First-principles data

Calculations on HCO on Ru(0001) with 5.9 preadsorbed O atoms per nm² (1.02 nm² surface supercell) with r2SCAN+rVV10//rev-vdW-DF2 (remark: the same calculation in rev-vdW-DF2 missed its lab check on clean surfaces; an adsorbed state may be short-lived) yield an adsorption energy difference from the bare surface (positive if weaker) of 0.06 eV. Calculations on H2(ads) on Mo(110) with an initial acetylacetonate coverage of 1.7 per nm² (1.75 nm² cell, acac: acetylacetonate) with r2SCAN+rVV10//rev-vdW-DF2 (remark: the same calculation in rev-vdW-DF2 missed its lab check on clean surfaces; it may split as it lands; the search may have missed a lower arrangement of the layer; the clean surface's cell may differ in width) yield an adsorption energy difference from the bare surface (positive if weaker) of -0.05 eV. With r2SCAN+rVV10//rev-vdW-DF2, we obtain for NH2NH adsorbed on Rh(111) precovered with 1.9 (Cp) per nm² (1.57 nm² cell) (remark: the same calculation in rev-vdW-DF2 missed its lab check on clean surfaces; the slab's lower magnetic state isn't used; the clean surface's cell may differ in width) an adsorption energy difference from the bare surface (positive if weaker) of 0.35 eV. Calculations on NH2(ads) on Ir(211) precovered with cyclopentadienyl (Cp) groups at 1.6 per nm² (1.82 nm² surface supercell) with RPBE//rev-vdW-DF2 (remark: the same calculation in rev-vdW-DF2 missed its lab check on clean surfaces; the clean surface's cell may differ in width) yield an adsorption energy difference from the bare surface (positive if weaker) of 0.22 eV.